Cl/GaAs(110) at a coverage of 3.0 atoms/nm² on the initially bare surface, recoil ejection of GaCl from the surface, kick along the outward normal to the group GaCl as a whole with ligands that it shared with its neighbours, which has 3 Ga-As and 1 Cl-Ga bonds to the surface and whose Ga lies 1.91 Å below the highest atom, 1.35 nm² cell at 0 K, one trajectory after a recoil of 5.882 eV
functional: r2SCAN molecular dynamics
maximum magnitude of the restoring force acting on the outgoing GaCl: 3.31 eV/Å
outward normal displacement Δz of GaCl at the force maximum: 0.610 Å
emission angle θ with respect to the surface normal as the GaCl comes clear: 25 degrees
in-plane COM kinetic energy of the outgoing GaCl as it escapes the surface: 0.05 eV
KE_rot + KE_vib of GaCl as it clears the surface: 0.74 eV
slab kinetic energy as GaCl clears the surface: 0.71 eV

Mg in #194, (11-20) surface, 15.9 Å slab, with a stepped cut in a cell of 5.14 × 10.99 Å, for the Mg atom 1.39 Å below the outermost atom
functional: DFT (r2SCAN)
shortest Mg-Mg interatomic distance: 3.078 Å

O diffusion along the symmetric tilt grain boundary of hcp Ti with boundary plane (11-21) and tilt axis [1-100]
functional: DFT (r2SCAN)
remark: this method missed its lab check
segregation energy from the energetically most favorable site in bulk titanium (negative if exothermic): 0.05 eV

the gas-phase ligand exchange SiH2(OCH3)2 + AlH3 → SiH3OCH3 + AlH2(CH3O)
functional: ωB97X-D3(BJ)
entropy of reaction at 298 K and 1 bar: 25.0 J/(mol K)
ΔZPE of reaction: 3.9 kJ mol⁻¹

amorphous InGaZnO_x (In/Ga/Zn molar ratio 1/1/4), O atom (bonded to 1 Ga and 3 Zn; 3.70 Å from the defect) at interstitial H (charge -1; as a hydroxyl; nearest metals Zn at 2.5 Å, Zn at 2.7 Å, Zn at 2.8 Å, Zn at 2.8 Å and Ga at 3.0 Å)
functional: LAK on r2SCAN geometries
remark: such values missed their lab check; a learned potential made the glass; metals trap two of the electrons, and in HSE06 such forms are almost never as stable as charge +1
oxygen-17 quadrupolar coupling C_Q: -2.59 MHz

ordered Hf0.5Zr0.5O2 in #7, complex of N incorporated on the O sublattice and Ta incorporated on the Hf sublattice (NO–TaHf), polar orthorhombic phase, Hf and Zr in alternate (001) planes, charge +1, spin 1/2, on the O site with 2 Hf and 1 Zr at a mean 2.11 Å, about C1 symmetry
functional: hybrid DFT (HSE06)
remark: this charge is never the stable one
total net spin on hafnium atoms: 0.00 electrons
total net spin on nitrogen atoms: 0.83 electrons
total net spin on oxygen atoms: 0.20 electrons
total net spin on tantalum atoms: -0.01 electrons
total net spin on zirconium atoms: -0.01 electrons

SiH3SiH2 adsorbate on the Si-terminated (111) surface of CoSi2 precovered with 3.4 C₂H₅C₅H₄ per nm², 1.49 nm² cell
functional: rev-vdW-DF2
remark: this method missed its lab check on clean surfaces; the layer has a lower arrangement that the search missed
ΔE_form (ref. SiH4(g) and H2(g)): -0.21 eV

antiparallel AbC AccA stacking of a GaSe-prototype AlS layer on a HfS2 layer, sites lettered from the bottom, anions in capitals, strained to a common lattice
functional: optB86b-vdW
remark: not checked against measurements
Ev vs. top-surface vacuum level: -6.276 eV
conduction band minimum relative to the top vacuum level: -5.305 eV

amorphous In-Ga-O with In:Ga = 1:2, Ga atom (bonded to 4 O; 3.50 Å from the defect) at interstitial H (charge -1; as H on metal; nearest metals Ga at 1.7 Å, In at 1.9 Å, Ga at 3.1 Å, Ga at 3.2 Å and In at 3.2 Å)
functional: DFT (r2SCAN)
remark: such values missed their lab check; a learned potential made the glass; usually not the lowest form at this charge; includes a lasting rearrangement of the glass
⁷¹Ga QCC (C_Q): -11.1 MHz
η (EFG): 0.77

gaseous GeMe(OH), name: hydroxo(methyl)germanium
functional: G0W0@ωB97X-D3(BJ)//ωB97X-D3(BJ)
EB of occupied level 7 (numbered from the HOMO, degenerate levels grouped): 17.6 eV

ZrSi2 in Cmcm, Pd migration by the interstitial mechanism, axes c < a < b
functional: optB86b-vdW on r2SCAN geometries
remark: not checked against measurements
migration barrier within the (010) plane: 2.41 eV
Em (3D), upper bound: 4.77 eV
highest saddle-point energy along the Pd diffusion path relative to bulk Pd: 2.38 eV

amorphous In-Ga-Zn oxide (In:Ga:Zn = 3:1:1), O atom (bonded to 1 In, 1 Ga and 2 Zn; 2.79 Å from the defect) at an O vacancy holding one H (charge -1; as H on metal; the missing O was bonded to 3 In and 1 Ga; nearest metals Ga at 1.6 Å, In at 1.8 Å, In at 2.3 Å, In at 2.7 Å and In at 3.4 Å)
functional: DFT (r2SCAN)
remark: such values missed their lab check; a learned potential made the glass; metals trap two of the electrons, and in HSE06 such forms are almost never as stable as charge +1
oxygen-17 quadrupolar coupling C_Q: -2.47 MHz
η (EFG): 0.16

4H-SiC(11-20), clean before adsorbing 7.5 H nm⁻², reaction 1/2 H2(g) → H(surface), 1.07 nm² cell
functional: RPBE//r2SCAN+rVV10
remark: r2SCAN+rVV10 missed its lab check on metals
integral reaction energy at this coverage, averaged from zero coverage: -1.10 eV
average reaction energy from 3.7 per nm² to this coverage: -1.10 eV

amorphous-phase In2O3, In atom (with a share of the trapped electrons; neighbours O at 2.09, 2.13, 2.27 and 2.29 Å; nearest metal In at 2.82 Å; 2.5 Å from the defect) at interstitial H (charge -1; as a hydroxyl; nearest metals In at 2.5 Å, In at 2.6 Å, In at 2.8 Å, In at 2.9 Å and In at 3.3 Å)
functional: r2SCAN ΔSCF
remark: not checked against measurements; a learned potential made the glass; it may ionize in a larger cell; metals trap two of the electrons, and in HSE06 such forms are almost never as stable as charge +1; without the cell's charged background, about 0.2 eV higher per unit of positive charge
In 3d BE shift vs. mean In BE of the defect-free film: -0.21 eV

amorphous SiO2 slab terminated with OH at an areal density of 4.1 nm⁻², etch step (*O)3SiF + Cl2(g) → (*O)2SiClF + *OCl (Cl2 breaking the Si-O back bond), at the Si that starts bonded to F at 1.59, O at 1.60, O at 1.63 and O at 1.63 Å, whose 1.63 Å bond breaks, 1.45 nm² cell
functional: transition-state theory on RPBE//r2SCAN+rVV10
remark: r2SCAN+rVV10 missed its lab check on barriers; a lower path may exist; a spin crossing wasn't calculated; its electronic state is in doubt; one patch of a glass that a learned potential made; one site of one small amorphous model; the reference surface relaxed to a lower form; the surface is metastable, as it has a lower form
log10 of the forward rate per vacant site (s⁻¹) from the gas at a reactant partial pressure of 1 Torr and 25 °C: -51.1
log10 of the forward rate per vacant site (s⁻¹) from the gas at a reactant partial pressure of 1 Torr and 250 °C: -27.9
log10 of the forward rate per vacant site (s⁻¹) from the gas at a reactant partial pressure of 1 Torr and 600 °C: -15.3

F adatoms on the stepped Rh(211) surface, the most weakly bound atom of an adsorbed layer of 5.6 F atoms/nm² (4 per cell), with the others left on the surface, most stable site
functional: rev-vdW-DF2
max. host atom displacement (combined effect of all F in the cell): 0.21 Å
substrate distortion energy E_dist per cell from all fluorine atoms combined: 0.32 eV

Fe_Ti–V_O at the 180° (110) DW in t-PbTiO3, with a and b clamped to SrTiO3, charge +1, defect at (0.5, 0.5, 0.5) and (0.5, 0.5, 0) of the non-polar parent's cell, one defect per 91 Å² of wall
functional: r2SCAN+rVV10
remark: not checked against measurements; uncorrected for its images' field, which can attract the wall
absolute domain-to-domain energy difference of the defect: 0.317 eV

gaseous WOBr3, name: tribromooxotungsten
functional: G0W0@ωB97X-D3(BJ)//ωB97X-D3(BJ)
remark: not checked against measurements
EB of occupied level 13 (numbered from the HOMO, degenerate levels grouped): 14.5 eV
EB of occupied level 14 (numbered from the HOMO, degenerate levels grouped): 24.3 eV
EB of occupied level 15 (numbered from the HOMO, degenerate levels grouped): 24.7 eV
EB of occupied level 16 (numbered from the HOMO, degenerate levels grouped): 29.1 eV

cubic GaP, complex of Si incorporated on the Ga sublattice and a vacancy on the Ga sublattice (SiGa–VGa), charge -2, Cs symmetry, local vibrational mode: the 2nd highest of 4
functional: DFT (r2SCAN)
²⁸Si→³⁰Si isotope shift of the harmonic frequency for the defect's Si atom: -7.5 cm⁻¹

H abstraction from HCOOH* to give HCOO* and H* on Mo(321) bearing 1.2 PhEt per nm², 1.67 nm² cell, PhEt: ethylbenzene
functional: r2SCAN+rVV10//rev-vdW-DF2
remark: the same calculation in rev-vdW-DF2 missed its lab check on clean surfaces' barriers
ETS − EIS, with the adsorbed reactant as initial state: 0.56 eV
reverse activation barrier from the separately adsorbed products: 1.97 eV

α-Al2O3 in R-3c, interstitial Si
functional: r2SCAN with HSE06 band edges
remark: a lower state may be missing; the host's gap may be too narrow
(2-/4-) defect level below the bottom of the conduction band: 0.59 eV

amorphous InGaZnO_x (In/Ga/Zn molar ratio 1/3/6), Ga atom (bonded to 4 O; 3.08 Å from the defect) at interstitial H (charge -1; as a hydroxyl; nearest metals Zn at 2.4 Å, Zn at 2.4 Å, Ga at 2.6 Å, In at 2.7 Å and Ga at 3.0 Å)
functional: DFT (r2SCAN)
remark: not checked against measurements; a learned potential made the glass; metals trap two of the electrons, and in HSE06 such forms are almost never as stable as charge +1; includes a lasting rearrangement of the glass; without the cell's charged background, about 0.2 eV higher per unit of positive charge; with the core hole its sign may differ
Ga 1s binding energy shift without final-state effects, relative to the Ga average in the defect-free film: 0.14 eV
change in the atom's initial-state Ga 1s binding energy on introducing the defect: -0.18 eV

hexagonal La2O3 in #164, Zn incorporated on the La sublattice (ZnLa), charge 0, spin 1/2, about Cs symmetry
functional: PBEsol on HSE06 geometries
remark: a lower, rearranged state exists
total net spin on lanthanum atoms: -0.01 electrons
total net spin on oxygen atoms: 1.01 electrons
total net spin on zinc atoms: 0.00 electrons

Ta2AlC in P63/mmc, B migration by the interstitial mechanism, at rest B takes a site of C and pushes that atom out, in the fastest direction, within the (001) plane, under 1 bar each of B2H6 and H2, as if the solution stayed dilute and no compound formed
functional: r2SCAN + harmonic transition-state theory
remark: not checked against measurements; the lowest interstitial has a host atom off its site, which may take a high barrier to reach; in the undisturbed crystal it would dissolve less, bind to vacancies more strongly and perhaps move faster; reaching this path from the most stable site may cost more
log₁₀ of the permeability Φ (atoms m⁻¹ s⁻¹) at 100 °C: -3.0

m-phase HfO2(001) on an amorphous SiO2 layer, Hf atom (bonded to 6 O at 2.05 to 2.30 Å; 2.1 Å from the defect's centre; 4.1 Å into the monoclinic HfO2 from the interface) at an O vacancy (charge 0; 5.9 Å into the monoclinic HfO2 from the interface) in a stack
functional: r2SCAN ΔSCF on HSE06 geometries
remark: atoms' shifts narrowly missed their lab check; one small model of the interface; the frozen core made Hf's shifts 21% too large in test molecules
Hf 4f core-electron binding energy (CEBE) minus its mean inside the monoclinic HfO2 without the defect: -0.74 eV

hydroxylated (010) face of beta-Ga2O3 bearing 5.8 terminal and 5.8 bridging OH groups per square nanometer, C atom (in C4H12N2Sn; bonded to 3 H and N; one of 4 alike) of the adsorbed product of the step O-H* + O-Sn(NMe2)3* → (O)2Sn(NMe2)2* + HNMe2 (earlier: Sn(NMe2)4 binds at O-H and loses NMe2 as HNMe2), coverage 0.73 per nm²
functional: r2SCAN on r2SCAN+rVV10 geometries
remark: the product may have lower forms
initial-state Bader charge of C (no core hole): 0.38 e
Bader charge on core-ionised C, counting the hole's positive charge: -0.75 e
gain in QTAIM electron population of the adsorbate due to the core hole (exaggerates the charge transfer): 0.12
difference between the highest and lowest initial-state C 1s shifts of like atoms: 0.53 eV

initially unpassivated silver (111) surface with oxygen adsorbed to an areal density of 10.4 atoms/nm², 0.86 nm² cell
functional: r2SCAN+rVV10
remark: a rebuilt layer, which a real surface needn't reach; from a provisional projection
avg. ICOHP(Ag–Ag) of intact backbonds before modification (lifted surface Ag bound to 2 added O): -0.67 eV
ICOHP averaged over the remaining back bonds to Ag after the modification step, for a lifted surface Ag bonded to 2 of the added O atoms: -0.38 eV

reactant complex of the gas-phase abstraction Cu(P(CH3)3)(acac) + Cl → Cu(CH3C(O)CHC(CH2)O)(P(CH3)3) + HCl, doublet; acac: acetylacetonate
functional: ωB97X-D3(BJ)
S − ΣS(free reactants) at 298 K, 1 bar: -130.0 J/(mol K)
copper–chlorine interatomic distance for the additional bond joining the reactants: 2.23 Å
Mayer bond order of the extra copper–chlorine bond connecting the two reactant fragments: 0.79
net Hirshfeld charge on the first reactant moiety: 0.42 e
α minus β electron population on the first reactant's atoms: 0.87

MgZnO2 (Pmc21) with Ta replacing 6.25% of the Zn atoms, i.e. 1.3×10²¹ Ta atoms per cm³, ordered alloy, periodic array of neutral dopants, at the undoped r2SCAN lattice, site symmetry m, no spin-orbit coupling
functional: TASK on r2SCAN geometries
remark: not checked against measurements
computed energy gap of the pure host crystal: 3.779 eV

bare Ir(111), ordered monolayer of the phosphonic acid C6H6F9O3P (R-PO(OH)2 → RPO3H* + ½ H2, R = 1H,1H,2H,2H-perfluorohexyl), 2.62 molecules per nm², 1 per cell
functional: rev-vdW-DF2
gauche defect count of the molecular tails: 0 per cell
average number of bonds formed with the substrate: 2 per molecule
average length of the bonds between the molecule's oxygen and surface iridium: 2.12 Å

H:Si(001)-2×1, neutral Al atom on Si's site, 2.36 nm² cell
functional: HSE06-D3(BJ)//r2SCAN+rVV10
remark: its electronic state is in doubt; its k-points omit Γ, so the gap may be too wide
computed gap between the highest occupied and lowest unoccupied slab levels, Al in the top atomic layer: 0.29 eV
E_HOMO (vs. vacuum), Al in the first atomic layer: -5.41 eV
lowest unoccupied level of the slab with Al in the top atomic layer, relative to vacuum: -5.11 eV
computed gap of the thin slab with its surface states (with Al in the third atomic layer (between the dimer rows)): 0.18 eV
highest occupied level of the slab (with Al in the third atomic layer (between the dimer rows), relative to vacuum): -5.35 eV
lowest unoccupied level of the slab (with Al in the third atomic layer (between the dimer rows), relative to vacuum): -5.17 eV

vitreous TiSi2O6, one CO2 molecule, at one cell's lowest site, centred 3.05 Å from the nearest atom of the undisturbed glass, closest contact O to O 3.04 Å, at rest
functional: r2SCAN+rVV10
remark: a learned potential made the glass; for the intact gas, which may also react with the glass
ω_harm of the guest (highest mode, fixed host): 2410 cm⁻¹
2nd highest guest harmonic frequency in the frozen-host approximation: 1350 cm⁻¹
3rd highest harmonic frequency of the guest (host atoms fixed): 640 cm⁻¹
4th highest harmonic frequency of the guest (host atoms fixed): 630 cm⁻¹
5th highest harmonic frequency of the guest (host atoms fixed): 110 cm⁻¹
6th highest harmonic frequency of the guest (host atoms fixed): 80 cm⁻¹